compound & symmetry & method & formation energy [eV atom⁻¹] \\
\hline
2H-NbSe2 & - & r2SCAN+rVV10 & -1.01 \\
PtCd3Zn & R-3m & r²SCAN & -0.26 \\